Simulation summary

Q: What does r2SCAN give for Ti₆PbSb (Pm-3)?
A: The ρ_calc is 6.98 g cm⁻³, the E_hull (compound itself excluded from the hull) is -3 meV per atom, the cohesive energy (E_coh) is 4.48 eV/atom and the DOS(E_F) is 1.01 per eV per atom.

Q: What does r2SCAN give for Li₃(N₃)Cl₂ (C2/m)?
A: The ρ_calc is 1.91 g cm⁻³ and the E_hull (compound itself excluded from the hull) is 33 meV per atom.

Q: What does r2SCAN give for NiAgSn₂ (P-3m1)?
A: The ρ_calc is 8.46 g cm⁻³, the E_hull (compound itself excluded from the hull) is 41 meV per atom, the cohesive energy (E_coh) is 3.57 eV/atom and the DOS(E_F) is 0.38 per eV per atom.

Task: estimate the r2SCAN result for Ti2Al7C (R-3m).
Answer: ρ_calc 3.19 g cm⁻³, E_hull (compound itself excluded from the hull) 134 meV per atom, cohesive energy (E_coh) 4.48 eV/atom and DOS(E_F) 0.46 per eV per atom

Q: What does r2SCAN+rVV10 give for Na3GeS3 (R-3)?
A: The ρ_calc is 2.58 g cm⁻³, the E_hull (compound itself excluded from the hull) is 8 meV per atom and the cohesive energy (E_coh) is 3.48 eV/atom.

Task: estimate the rev-vdW-DF2 result for NbI₂Cl₃ (Pmmn).
Answer: ρ_calc 3.43 g cm⁻³ and E_hull (compound itself excluded from the hull) 58 meV per atom

Task: estimate the r2SCAN result for Nb3GaC2 (R3m).
Answer: ρ_calc 7.73 g cm⁻³, E_hull (compound itself excluded from the hull) -12 meV per atom, cohesive energy (E_coh) 6.87 eV/atom and DOS(E_F) 0.25 per eV per atom

Task: estimate the r2SCAN result for Ca₈Si₁₉O₄₀F₁₂ (P2).
Answer: ρ_calc 2.71 g cm⁻³, E_hull (compound itself excluded from the hull) 38 meV per atom and cohesive energy (E_coh) 6.20 eV/atom